BaPtO3 (space group P63mc) / r²SCAN / C11 115 GPa / C12 41.0 GPa / C13 28.5 GPa / C33 237 GPa / C44 10.4 GPa
Al₃PdSr₂ (space group P6₃/mmc, no. 194) / r²SCAN / C11 92.1 GPa / C12 24.0 GPa / C13 39.1 GPa / C33 124 GPa / C44 41.2 GPa
AuScY (space group P6̄2m, no. 189) / r²SCAN / C11 107 GPa / C12 90.6 GPa / C13 54.3 GPa / C33 124 GPa / C44 49.9 GPa
SrCo₂As₂O₈ (space group P1̄, no. 2) / r2SCAN+U / C24 -1.9 GPa / C25 -7.1 GPa / C26 7.3 GPa / C34 -3.3 GPa / C35 -9.3 GPa / C36 0.4 GPa
La₂BaSi₆ (space group P6/mmm, no. 191) / r²SCAN / C11 90.7 GPa / C12 74.0 GPa / C13 45.4 GPa / C33 121 GPa / C44 58.1 GPa
AgPd₃La₂Ge₄ (space group P4̄m2, no. 115) / r²SCAN / C11 173 GPa / C12 60.3 GPa / C13 93.3 GPa / C33 156 GPa / C44 53.1 GPa / C66 30.5 GPa
brownmillerite-type GaMnSr₂O₅ / r2SCAN+U / C44 67.3 GPa / C55 66.6 GPa / C66 71.2 GPa
Sn₄Mn₄Sm₃ (space group Immm, no. 71) / r²SCAN / C11 137 GPa / C12 52.6 GPa / C13 38.7 GPa / C22 113 GPa / C23 35.5 GPa / C33 149 GPa